PBEsol predicts that Sc4Si3GeO14 [Pm] (remark: without LO-TO splitting) has a highest Γ-point phonon frequency of 1016 cm-1.
PBEsol predicts that Ga₂AsBi [No. 122] (in the Al₂AsBi lattice) (remark: without LO-TO splitting) has a highest Γ-point phonon frequency of 242 cm-1.
PBEsol predicts that LiZrNO [No. 59] (remark: without LO-TO splitting) has a highest Γ-point phonon frequency of 593 cm-1.
PBEsol gives Rb2ZrCl2I4 [C2/m] (+1.5% biaxial strain in the (001) plane, other dimensions held) (remark: without LO-TO splitting) a highest Γ-point phonon frequency of 308 cm-1.
HSE06 predicts that MgZnSeTe [I212121] (at 8 GPa) (remark: without LO-TO splitting) has a highest Γ-point phonon frequency of 334 cm-1.
HSE06 predicts that V₄NiPd [No. 65] (remark: without LO-TO splitting) has a highest Γ-point phonon frequency of 325 cm-1.
PBEsol gives Ba2N2Br [C2/c] (-0.8% uniaxial strain along [100]) (remark: without LO-TO splitting) a highest Γ-point phonon frequency of 1312 cm-1.
PET-MAD-S 1.6 (machine-learned potential) predicts that PbZn₅S₄Te₂ [No. 8] (remark: without LO-TO splitting) has a highest Γ-point phonon frequency of 324 cm-1.
PET-OMAD-S (machine-learned potential) gives ScPt2Sn [I4/mmm] (remark: without LO-TO splitting) a highest Γ-point phonon frequency of 209 cm-1.
PBEsol gives MgCdZn₂Te₄ [No. 38] (remark: without LO-TO splitting) a highest Γ-point phonon frequency of 269 cm-1.
r2SCAN predicts that Z phase (NbCrN) (remark: without LO-TO splitting) has a highest Γ-point phonon frequency of 573 cm-1.
PBEsol predicts that MgPt₅ [No. 65] (uniaxially strained by -0.75% along [100]) (remark: without LO-TO splitting) has a highest Γ-point phonon frequency of 300 cm-1.
MACE-MPA-0 (machine-learned potential) gives Nb3Mo [Cmcm] (remark: without LO-TO splitting) a highest Γ-point phonon frequency of 230 cm-1.
SevenNet-0 (machine-learned potential) gives Hf₃C₂O [No. 164] (remark: without LO-TO splitting) a highest Γ-point phonon frequency of 572 cm-1.
PBEsol gives Mg6SSe2Te3 [Pm] (+2.4% biaxial strain in the (100) plane) (remark: without LO-TO splitting) a highest Γ-point phonon frequency of 316 cm-1.
r2SCAN gives alpha-VIr [Cmmm] (remark: without LO-TO splitting) a highest Γ-point phonon frequency of 348 cm-1.